Within CCSD(T)//ωB97X-D3(BJ), the gas-phase ion-pair formation e⁻ + InCl(OMe) → In(OMe)⁺ + Cl⁻ + e⁻ (remark: not checked against measurements) is found to have a thermochemical threshold E$_{th}$(0 K) of 6.78 eV.